HgIn4P4S (space group R3m) (at 300 K) was studied in r²SCAN+rVV10, where its frequency below which heat is carried in 100 nm grains (50%) equals 69 cm-1 and its frequency below which heat is carried in 100 nm grains (90%) equals 137 cm-1.